DFT results

Within HISS, a (11-20) slab of GdCuO2 (No. 166) (5.4 Å thick film) is found to have an ionization energy of 4.58 eV.